First-principles data

With r²SCAN+SOC, we obtain for a Ru substitutional on Zn (Ru_Zn) in B1 zinc oxide (substitution level 1/27) a substitution energy of 3.0 eV.